Computed values

Crystal	Symmetry	Theory	Density of electronic states at ε$_{F}$ [per eV per atom]
tetragonal Y$_{2}$CuAg$_{3}$	P4mm	DFT (r2SCAN)	0.38
tetragonal SrPd$_{4}$SbAs$_{2}$	P4/mmm	DFT (r2SCAN)	0.41
Y2ZnSi	P21/m	DFT (r2SCAN)	0.62
orthorhombic La$_{2}$CoRhSi$_{4}$	Amm2	DFT (r2SCAN)	0.49